MgNiAl3 (112) in P4/mmm, no spin by DFT-r2SCAN => work function φ 4.03 eV